Relaxed structures from a DFT study of an O vacancy near the interface of amorphous La2O3 on amorphous SiO2

They can include metastable forms and reference structures, such as a clean host or a free molecule. Learned potentials proposed many of the starting structures, and made any amorphous part.

A reaction's end (H2La36O123Si35), relaxed in r2SCAN:
196
Lattice="11 0 0 0 11 0 0 0 26.0342" pbc="T T T"
O 4.587 5.782 0.023
La 4.909 10.488 0.035
Si 1.374 3.901 0.067
O 5.742 8.114 0.259
O 0.941 8.224 0.321
La 1.372 0.874 0.521
O 7.447 10.816 0.516
La 8.73 2.99 0.729
O 10.002 0.444 0.787
O 2.747 3.356 0.823
O 0.135 3.315 0.93
La 10.327 6.464 0.867
O 3.039 10.448 1.112
La 2.802 7.067 1.358
O 6.111 3.268 1.504
O 8.777 5.012 2.133
O 5.435 10.632 2.346
La 7.241 8.999 2.384
O 0.9 6.141 2.546
O 9.506 8.338 2.544
La 6.469 5.324 2.74
O 8.617 2.066 2.792
O 4.095 5.774 2.92
O 1.332 0.922 3.002
La 10.05 0.05 3.272
La 2.736 3.837 3.314
La 6.395 1.55 3.437
O 2.713 8.33 3.376
La 3.254 10.637 3.517
O 6.455 7.447 3.98
O 4.104 2.226 4.065
La 9.634 3.945 4.162
La 0.191 7.594 4.207
O 7.908 10.35 4.272
O 6.984 4.051 4.518
O 0.983 3.714 4.828
La 4.016 7.169 4.886
O 10.044 1.7 5.013
O 0.181 9.815 4.97
H 5.157 9.518 5.345
O 3.567 4.932 5.578
O 10.015 5.812 5.615
La 1.186 1.551 5.744
O 6.284 1.452 5.814
La 7.42 8.636 5.918
O 2.841 10.857 5.993
O 1.838 7.396 6.074
La 5.346 3.545 6.175
La 8.457 1.034 6.488
La 1.424 5.15 6.75
H 5.388 7.73 6.991
La 1.247 9.452 7.097
La 4.824 10.751 7.455
O 8.698 3.126 7.573
O 7.271 10.291 7.562
O 1.44 2.809 7.719
La 8.777 5.638 7.735
O 8.823 7.955 7.693
O 10.523 0.161 7.755
O 6.239 4.917 8.108
O 4.949 2.034 8.249
O 10.875 5.257 8.589
O 2.876 9.896 8.592
O 2.858 5.377 8.859
La 9.21 9.784 9.137
La 10.513 2.82 9.189
La 4.818 6.692 9.183
La 6.978 2.962 9.274
La 3.111 2.951 9.37
O 5.2 9.002 9.838
O 8.795 1.341 10.015
O 8.567 4.506 10.15
La 1.129 6.079 10.441
O 0.046 8.495 10.444
O 1.108 3.659 10.742
La 2.954 9.818 10.821
O 2.632 1.206 10.905
O 6.133 6.507 11.178
O 3.181 7.235 11.15
O 8.492 9.804 11.412
O 4.15 3.818 11.527
O 6.508 2.432 11.586
La 6.382 8.815 11.713
La 8.479 1.117 12.223
La 8.035 5.315 12.153
Si 5.36 3.187 12.428
O 4.886 10.565 12.39
La 1.972 2.562 12.573
La 10.297 8.737 12.612
O 10.664 6.236 12.655
La 4.226 6.087 12.842
O 10.976 1.427 12.976
O 1.593 9.676 13.016
O 5.972 4.438 13.241
O 1.942 5.021 13.238
O 8.818 3.326 13.262
O 4.594 2.082 13.396
O 8.192 7.599 13.366
Si 4.762 0.476 13.693
Si 0.563 5.599 13.849
O 5.683 7.7 13.923
O 9.494 10.654 14.015
Si 10.593 0.754 14.415
O 3.369 0.161 14.465
Si 2.071 10.173 14.461
O 6.133 0.321 14.592
Si 7.145 7.732 14.608
Si 9.448 3.454 14.732
O 10.733 4.469 14.686
O 0.937 6.808 14.932
O 0.894 0.084 15.157
O 9.962 2.008 15.293
O 2.505 8.874 15.348
O 3.521 6.347 15.433
O 7.362 9.123 15.431
O 8.281 4.051 15.711
O 7.45 6.553 15.686
Si 2.217 7.35 15.753
Si 6.715 10.515 15.891
O 5.651 4.753 16.196
Si 7.253 5.115 16.369
Si 4.243 5.412 16.61
O 7.814 0.393 16.699
O 5.445 10.263 16.869
O 3.118 4.303 16.97
O 2.087 7.329 17.37
O 0.971 2.896 17.742
O 4.488 6.412 17.86
Si 8.289 1.151 18.04
O 7.612 5.163 17.963
O 9.898 1.334 18.131
O 7.568 2.593 18.181
Si 2.382 3.539 18.192
Si 3.341 7.433 18.41
Si 5.194 9.89 18.415
O 3.922 8.917 18.515
O 3.408 2.381 18.645
Si 10.759 2.551 18.769
O 9.761 3.826 18.936
Si 8.139 3.942 18.886
O 6.543 9.171 19.005
O 4.849 0.234 19.253
O 7.861 0.361 19.376
O 1.968 4.549 19.4
Si 3.778 1.306 19.79
O 2.881 6.948 19.854
Si 7.613 9.905 19.988
O 0.392 2.178 20.223
O 9.064 9.203 20.201
O 2.446 0.527 20.275
O 7.591 4.074 20.4
Si 2.524 5.539 20.549
O 4.416 2.161 21.015
Si 1.117 1.004 21.086
O 3.864 4.821 21.092
O 0.352 8.209 21.188
O 0.053 10.803 21.152
Si 10.269 9.406 21.292
O 6.827 10.062 21.384
O 1.508 5.943 21.756
Si 4.4 3.527 21.878
Si 7.45 3.822 21.983
Si 1.354 7.501 22.253
O 2.882 8.103 22.251
O 8.04 2.374 22.448
O 5.88 3.851 22.401
O 1.644 1.53 22.526
O 9.547 9.403 22.726
O 8.149 5.019 22.792
Si 6.328 10.069 22.887
O 4.773 9.687 23.115
O 3.487 3.33 23.201
O 6.42 0.545 23.537
Si 3.886 8.368 23.471
O 0.827 7.814 23.747
Si 7.596 1.645 23.842
Si 2.454 2.173 23.781
O 4.916 7.183 23.833
O 7.193 9.017 23.756
Si 8.78 8.699 23.933
O 9.024 7.124 24.012
Si 8.335 5.669 24.26
O 8.848 0.853 24.52
O 1.355 2.958 24.7
O 1 10.386 24.748
O 3.39 1.323 24.792
O 3.052 8.676 24.84
O 7.016 2.697 24.889
Si 1.346 8.864 24.944
O 6.899 5.955 25.002
O 9.256 4.876 25.268
Si 5.556 6.833 25.314
O 9.245 9.312 25.35
La 4.892 3.5 25.683
Si 8.889 10.84 25.839
O 1.392 5.476 25.895

A reaction's end (H2La36O123Si35), relaxed in HSE06:
196
Lattice="11 0 0 0 11 0 0 0 26.0342" pbc="T T T"
Si 1.368 3.869 0.074
La 4.906 10.441 0.083
O 5.675 8.101 0.245
O 0.974 8.177 0.319
La 1.351 0.854 0.505
O 7.415 10.818 0.565
O 9.979 0.407 0.833
La 8.73 2.996 0.764
O 2.733 3.337 0.85
O 0.124 3.246 0.898
La 10.337 6.45 0.903
O 3.037 10.475 1.129
La 2.818 7.004 1.354
O 6.116 3.283 1.542
O 8.828 4.951 2.195
O 5.41 10.586 2.43
O 9.516 8.208 2.545
La 7.27 8.982 2.452
O 0.944 6.116 2.561
O 8.626 2.059 2.839
La 6.532 5.306 2.824
O 4.143 5.724 2.894
O 1.331 0.876 2.992
La 10.075 0.057 3.308
La 2.764 3.82 3.336
La 6.39 1.546 3.399
O 2.814 8.285 3.36
La 3.205 10.602 3.503
O 6.465 7.473 3.98
O 4.086 2.197 4.132
La 9.681 3.896 4.205
La 0.213 7.544 4.202
O 7.964 10.279 4.289
O 6.936 4.048 4.579
O 1.015 3.669 4.832
La 4.075 7.1 4.851
O 0.226 9.762 4.938
O 10.107 1.664 5.051
O 3.601 4.906 5.544
O 10.066 5.786 5.621
O 6.38 1.45 5.712
La 1.266 1.492 5.776
O 1.89 7.346 6.018
La 7.644 8.578 6.017
O 2.889 10.733 6.04
H 5.29 8.838 6.131
La 5.291 3.409 6.171
La 8.454 1.066 6.479
La 1.484 5.132 6.737
La 1.288 9.354 7.061
H 6.511 6.747 7.173
O 1.674 2.815 7.649
O 8.691 3.166 7.606
O 7.476 10.253 7.569
O 9.281 8.058 7.681
O 10.693 0.355 7.786
La 8.925 5.704 7.771
La 4.862 10.514 7.771
O 5.066 1.719 8.354
O 5.471 4.427 8.463
O 10.928 5.168 8.587
O 2.886 9.53 8.645
O 2.783 5.461 8.86
La 10.707 2.668 9.042
La 4.81 6.623 9.215
La 9.366 9.891 9.172
La 7.015 2.937 9.297
La 3.357 3.03 9.295
O 5.453 8.956 9.61
O 8.293 4.802 10.045
O 8.975 1.398 10.069
La 1.192 5.963 10.462
O 1.171 3.626 10.643
O 0.211 8.851 10.556
O 2.571 1.16 10.764
La 2.58 9.769 10.859
O 3.165 7.235 11.17
O 6.016 6.554 11.252
O 8.472 9.836 11.396
O 4.141 3.779 11.544
O 6.534 2.415 11.605
La 6.324 8.872 11.645
La 7.951 5.369 12.142
La 8.558 1.163 12.234
La 2.015 2.531 12.448
Si 5.363 3.157 12.433
O 4.748 10.49 12.387
O 10.629 6.292 12.642
La 10.235 8.78 12.665
La 4.22 6.104 12.863
O 0.038 1.465 13.028
O 1.494 9.682 13.129
O 8.841 3.386 13.223
O 5.95 4.418 13.238
O 1.885 5.033 13.15
O 8.128 7.622 13.333
O 4.582 2.03 13.36
Si 4.702 0.422 13.677
Si 0.54 5.63 13.814
O 5.639 7.728 13.934
O 9.52 10.706 14.013
O 3.32 0.172 14.491
Si 10.613 0.802 14.453
Si 2.023 10.191 14.55
O 6.072 0.263 14.571
Si 7.103 7.755 14.593
Si 9.441 3.507 14.706
O 10.712 4.53 14.685
O 0.951 6.824 14.902
O 0.865 0.113 15.254
O 9.937 2.061 15.28
O 3.503 6.348 15.443
O 2.48 8.891 15.418
O 7.367 9.135 15.423
O 8.258 4.084 15.675
O 7.427 6.575 15.671
Si 2.202 7.351 15.768
Si 6.693 10.514 15.882
O 5.645 4.774 16.203
Si 7.246 5.139 16.361
O 7.782 0.439 16.65
Si 4.233 5.418 16.619
O 5.462 10.241 16.897
O 3.121 4.301 16.981
O 2.066 7.303 17.384
O 0.977 2.884 17.748
O 4.477 6.418 17.864
Si 8.277 1.163 18.003
O 7.626 5.17 17.952
O 9.886 1.34 18.107
O 7.57 2.606 18.185
Si 2.383 3.531 18.195
Si 3.325 7.427 18.416
Si 5.182 9.875 18.437
O 3.902 8.911 18.515
O 3.409 2.373 18.64
Si 10.755 2.543 18.76
O 9.773 3.828 18.915
Si 8.155 3.952 18.881
O 6.509 9.15 19.064
O 4.829 0.223 19.259
O 7.846 0.337 19.31
O 1.971 4.535 19.408
Si 3.771 1.304 19.79
O 2.877 6.934 19.859
Si 7.601 9.917 19.993
O 0.367 2.161 20.22
O 9.049 9.219 20.223
O 2.436 0.538 20.278
O 7.642 4.078 20.408
Si 2.515 5.531 20.556
O 4.414 2.164 21.005
Si 1.11 1.006 21.093
O 3.842 4.813 21.117
O 0.328 8.208 21.197
O 0.056 10.799 21.174
Si 10.258 9.412 21.31
O 6.846 10.154 21.392
O 1.497 5.949 21.753
Si 4.41 3.521 21.877
Si 7.47 3.83 21.988
Si 1.345 7.506 22.247
O 2.862 8.128 22.231
O 5.894 3.862 22.362
O 1.649 1.536 22.527
O 8.036 2.385 22.488
O 9.546 9.412 22.746
O 8.159 5.018 22.817
Si 6.32 10.105 22.883
O 4.765 9.714 23.071
O 3.53 3.297 23.217
Si 3.877 8.401 23.437
O 6.412 0.559 23.577
O 0.836 7.803 23.747
O 7.175 9.034 23.732
Si 2.474 2.16 23.786
O 4.905 7.217 23.791
Si 7.578 1.668 23.882
Si 8.755 8.713 23.939
O 8.999 7.14 24.021
Si 8.31 5.689 24.279
O 8.821 0.885 24.586
O 1.379 2.955 24.696
O 3.38 1.303 24.81
O 3.055 8.705 24.812
O 0.973 10.356 24.783
O 6.993 2.719 24.923
Si 1.353 8.841 24.948
O 6.864 5.978 24.985
O 9.203 4.912 25.325
Si 5.511 6.839 25.275
O 9.192 9.326 25.363
La 4.879 3.499 25.732
O 1.366 5.441 25.926
Si 8.851 10.843 25.881
O 4.524 5.772 25.966

A reaction's end (H2La36O123Si35), relaxed in HSE06:
196
Lattice="11 0 0 0 11 0 0 0 26.0342" pbc="T T T"
O 4.571 5.788 0.001
Si 1.355 3.893 0.071
La 4.897 10.486 0.058
O 5.696 8.13 0.264
O 0.963 8.206 0.302
La 1.345 0.883 0.512
O 7.434 10.784 0.541
O 9.988 0.414 0.827
La 8.716 3.01 0.754
O 2.72 3.362 0.848
O 0.112 3.264 0.889
La 10.313 6.491 0.888
O 3.026 10.494 1.113
La 2.785 7.042 1.364
O 6.096 3.297 1.538
O 8.786 4.99 2.168
La 7.227 9.017 2.42
O 5.417 10.662 2.362
O 9.467 8.277 2.523
O 0.892 6.181 2.552
O 8.597 2.072 2.813
La 6.481 5.336 2.767
O 4.097 5.76 2.924
O 1.308 0.926 3.008
La 10.045 0.067 3.293
La 2.75 3.85 3.333
La 6.373 1.566 3.447
O 2.755 8.332 3.351
La 3.222 10.628 3.488
O 6.423 7.456 3.988
O 4.114 2.262 4.078
La 9.598 3.933 4.189
La 0.138 7.576 4.215
O 7.907 10.317 4.289
O 6.991 4.093 4.543
O 0.971 3.733 4.823
La 3.989 7.161 4.871
O 0.206 9.785 4.915
O 10.037 1.691 5.037
H 5.099 9.517 5.347
O 3.55 4.93 5.584
O 9.992 5.809 5.624
La 1.186 1.599 5.714
O 6.298 1.479 5.811
La 7.327 8.637 5.945
O 2.833 10.916 5.956
O 1.803 7.394 6.06
La 5.354 3.579 6.175
La 8.456 1.014 6.518
La 1.411 5.163 6.753
H 5.313 7.7 6.988
La 1.281 9.486 7.04
La 4.793 10.843 7.389
O 8.675 3.108 7.577
O 7.205 10.306 7.553
O 1.385 2.802 7.721
La 8.753 5.621 7.723
O 8.658 7.902 7.715
O 10.465 10.98 7.71
O 6.251 4.915 8.105
O 4.922 2.089 8.217
O 10.86 5.266 8.585
O 2.892 9.97 8.567
O 2.848 5.377 8.845
La 9.17 9.704 9.122
La 10.482 2.892 9.217
La 4.808 6.682 9.207
La 6.967 2.964 9.263
La 3.074 2.958 9.352
O 5.155 8.959 9.909
O 8.807 1.357 9.989
O 8.558 4.486 10.152
La 1.122 6.091 10.437
O 10.938 8.412 10.419
O 1.108 3.671 10.737
La 3.015 9.845 10.791
O 2.653 1.215 10.89
O 3.163 7.193 11.146
O 6.127 6.492 11.187
O 8.462 9.8 11.398
O 4.149 3.802 11.506
O 6.5 2.408 11.562
La 6.386 8.793 11.742
La 8.014 5.301 12.147
La 8.495 1.121 12.175
Si 5.355 3.165 12.403
O 4.904 10.549 12.399
La 1.981 2.562 12.552
La 10.273 8.722 12.583
O 10.693 6.237 12.655
La 4.225 6.064 12.832
O 10.988 1.453 12.959
O 1.572 9.665 12.966
O 5.966 4.417 13.209
O 8.799 3.322 13.251
O 1.953 4.998 13.253
O 4.589 2.069 13.378
O 8.198 7.575 13.369
Si 4.748 0.467 13.691
Si 0.574 5.584 13.851
O 5.699 7.661 13.921
O 9.494 10.667 13.946
O 3.333 0.156 14.419
Si 10.588 0.757 14.377
Si 2.045 10.154 14.413
O 6.087 0.318 14.627
Si 7.154 7.719 14.613
Si 9.441 3.447 14.714
O 10.728 4.452 14.664
O 0.943 6.774 14.95
O 0.87 0.054 15.118
O 9.951 1.998 15.265
O 2.494 8.857 15.293
O 3.529 6.343 15.432
O 7.357 9.13 15.405
O 8.287 4.059 15.701
O 7.468 6.562 15.711
Si 2.223 7.343 15.743
Si 6.71 10.511 15.899
O 5.668 4.769 16.206
Si 7.272 5.119 16.38
Si 4.256 5.421 16.614
O 7.817 0.402 16.679
O 5.475 10.236 16.907
O 3.142 4.308 16.985
O 2.102 7.357 17.358
O 0.994 2.89 17.742
O 4.495 6.43 17.854
Si 8.307 1.149 18.02
O 7.637 5.153 17.971
O 9.915 1.335 18.113
O 7.593 2.59 18.191
Si 2.401 3.532 18.194
Si 3.346 7.442 18.407
Si 5.207 9.881 18.45
O 3.928 8.92 18.542
O 3.423 2.369 18.634
Si 10.779 2.543 18.762
O 9.789 3.821 18.927
Si 8.17 3.936 18.895
O 6.54 9.155 19.061
O 4.861 0.233 19.269
O 7.881 0.341 19.339
O 1.985 4.529 19.41
Si 3.792 1.31 19.793
O 2.873 6.937 19.838
Si 7.631 9.911 19.998
O 0.398 2.165 20.218
O 9.079 9.208 20.209
O 2.462 0.538 20.286
O 7.649 4.065 20.416
Si 2.527 5.537 20.548
O 4.426 2.18 21.004
Si 1.132 1.008 21.093
O 3.864 4.833 21.105
O 0.36 8.213 21.182
O 0.076 10.803 21.163
Si 10.285 9.411 21.296
O 6.872 10.131 21.396
O 1.512 5.951 21.75
Si 4.415 3.538 21.874
Si 7.471 3.832 21.997
Si 1.367 7.51 22.241
O 2.892 8.112 22.231
O 5.896 3.869 22.374
O 1.658 1.542 22.529
O 8.039 2.388 22.497
O 9.565 9.412 22.728
O 8.155 5.028 22.817
Si 6.343 10.088 22.886
O 4.788 9.697 23.074
O 3.52 3.324 23.205
Si 3.892 8.393 23.448
O 6.425 0.545 23.574
O 0.85 7.828 23.733
O 7.202 9.019 23.734
Si 2.472 2.184 23.783
O 4.906 7.206 23.829
Si 7.58 1.663 23.885
Si 8.786 8.71 23.926
O 9.034 7.138 24.009
Si 8.325 5.698 24.276
O 8.831 0.89 24.583
O 1.377 2.98 24.691
O 3.39 1.339 24.808
O 3.06 8.723 24.811
O 0.988 10.389 24.769
O 6.979 2.704 24.927
Si 1.357 8.871 24.937
O 6.893 6.011 25.002
O 9.217 4.912 25.313
Si 5.534 6.856 25.31
O 9.237 9.328 25.342
La 4.865 3.507 25.733
O 1.356 5.466 25.931
Si 8.872 10.836 25.869

A reaction's end (La36O123Si35), relaxed in HSE06:
194
Lattice="11 0 0 0 11 0 0 0 26.0342" pbc="T T T"
Si 1.334 3.878 0.063
La 4.861 10.442 0.092
O 5.674 8.101 0.254
O 0.953 8.17 0.323
La 1.31 0.874 0.479
O 7.388 10.81 0.579
O 9.954 0.4 0.841
La 8.683 2.999 0.77
O 2.697 3.356 0.846
O 0.085 3.244 0.867
La 10.292 6.457 0.903
O 2.985 10.486 1.114
La 2.773 6.957 1.359
O 6.121 3.276 1.546
O 8.776 4.959 2.193
La 7.218 8.97 2.433
O 5.36 10.572 2.43
O 9.469 8.233 2.544
O 0.866 6.112 2.581
O 8.603 2.049 2.841
La 6.485 5.293 2.831
O 4.094 5.66 2.897
O 1.306 0.967 2.953
La 10.055 0.063 3.3
La 2.717 3.752 3.343
O 2.755 8.258 3.339
La 6.364 1.496 3.44
La 3.1 10.585 3.486
O 6.383 7.482 4.004
O 4.142 2.231 4.085
La 9.625 3.882 4.205
La 0.15 7.556 4.201
O 7.903 10.279 4.291
O 7.001 4.071 4.602
O 0.41 9.819 4.822
O 0.978 3.619 4.887
La 3.958 7.05 4.857
O 10.06 1.631 5.063
O 3.542 4.862 5.584
O 10.022 5.749 5.638
O 6.33 1.426 5.784
La 1.177 1.5 5.835
O 1.8 7.311 6.024
La 7.462 8.617 5.983
O 2.982 10.804 5.993
La 5.334 3.477 6.176
La 8.452 1.026 6.544
La 1.403 5.107 6.756
La 1.374 9.409 7.003
O 8.689 3.114 7.602
O 7.329 10.274 7.603
O 10.565 10.971 7.636
La 8.768 5.606 7.722
O 8.793 7.896 7.72
La 4.819 10.678 7.668
O 1.402 2.776 7.772
O 6.211 4.903 8.142
O 4.972 2.041 8.281
O 10.874 5.271 8.605
O 2.796 10.015 8.653
O 2.869 5.378 8.857
La 9.289 9.725 9.115
La 4.814 6.671 9.155
La 10.502 2.922 9.266
La 6.976 2.976 9.282
La 3.108 2.943 9.385
O 5.144 9.109 9.812
O 8.863 1.357 10.002
O 8.575 4.505 10.161
La 1.155 6.11 10.441
O 0.034 8.456 10.466
O 1.138 3.697 10.762
O 2.652 1.234 10.942
La 2.936 9.845 10.858
O 6.143 6.552 11.145
O 3.199 7.241 11.135
O 8.486 9.807 11.382
O 4.168 3.811 11.518
O 6.513 2.398 11.58
La 6.379 8.842 11.666
La 8.03 5.337 12.144
La 8.52 1.13 12.183
Si 5.374 3.174 12.414
O 4.888 10.551 12.42
La 1.996 2.597 12.589
La 10.274 8.736 12.61
O 10.694 6.256 12.658
La 4.25 6.093 12.813
O 0.01 1.469 12.981
O 1.56 9.676 13.023
O 8.828 3.349 13.235
O 5.992 4.44 13.194
O 1.971 5.046 13.245
O 4.599 2.087 13.395
O 8.197 7.595 13.355
Si 4.747 0.481 13.705
Si 0.587 5.612 13.85
O 5.695 7.701 13.879
O 9.507 10.687 13.96
O 3.333 0.182 14.444
Si 10.597 0.779 14.399
Si 2.046 10.18 14.462
O 6.09 0.34 14.634
Si 7.143 7.745 14.586
Si 9.455 3.474 14.705
O 10.755 4.467 14.66
O 0.95 6.803 14.949
O 0.872 0.084 15.161
O 9.946 2.024 15.271
O 2.498 8.884 15.341
O 3.537 6.362 15.434
O 7.357 9.148 15.388
O 8.296 4.097 15.677
O 7.439 6.586 15.69
Si 2.23 7.359 15.756
Si 6.709 10.521 15.899
O 5.668 4.774 16.197
Si 7.269 5.14 16.365
Si 4.255 5.424 16.609
O 7.817 0.401 16.688
O 5.472 10.233 16.9
O 3.139 4.307 16.967
O 2.103 7.344 17.37
O 1 2.878 17.738
O 4.495 6.418 17.862
Si 8.304 1.157 18.025
O 7.642 5.167 17.956
O 9.913 1.334 18.117
O 7.598 2.604 18.174
Si 2.401 3.54 18.185
Si 3.349 7.434 18.416
Si 5.203 9.883 18.444
O 3.931 8.913 18.537
O 3.429 2.388 18.643
Si 10.78 2.544 18.757
O 9.798 3.83 18.904
Si 8.179 3.948 18.878
O 6.539 9.169 19.06
O 4.847 0.236 19.256
O 7.87 0.362 19.35
O 1.973 4.549 19.386
Si 3.784 1.312 19.79
O 2.885 6.938 19.852
Si 7.614 9.932 20.01
O 0.39 2.17 20.219
O 9.058 9.229 20.238
O 2.448 0.541 20.27
O 7.671 4.067 20.405
Si 2.514 5.535 20.545
O 4.42 2.164 21.012
Si 1.125 1.01 21.091
O 3.835 4.809 21.107
O 0.328 8.213 21.205
O 0.068 10.807 21.182
Si 10.265 9.422 21.325
O 6.835 10.152 21.398
O 1.492 5.948 21.741
Si 4.415 3.528 21.874
Si 7.478 3.83 21.985
O 2.858 8.122 22.235
O 5.9 3.88 22.342
Si 1.341 7.5 22.251
O 1.665 1.544 22.523
O 8.029 2.382 22.495
O 8.165 5.019 22.813
O 9.55 9.423 22.76
Si 6.309 10.102 22.889
O 4.754 9.71 23.079
O 3.543 3.308 23.221
Si 3.866 8.398 23.446
O 6.396 0.558 23.579
O 7.169 9.029 23.729
Si 2.477 2.179 23.783
O 4.891 7.213 23.804
O 0.834 7.787 23.752
Si 7.557 1.669 23.886
Si 8.749 8.715 23.942
O 8.997 7.142 24.019
Si 8.303 5.692 24.275
O 8.794 0.886 24.603
O 1.372 2.979 24.676
O 3.368 1.319 24.817
O 3.042 8.705 24.82
O 0.95 10.345 24.773
O 6.964 2.724 24.918
O 6.857 5.985 24.978
Si 1.337 8.834 24.954
O 9.187 4.912 25.326
Si 5.505 6.839 25.285
O 9.169 9.323 25.372
La 4.857 3.492 25.756
O 1.326 5.452 25.93
Si 8.823 10.838 25.893
O 4.525 5.77 25.984
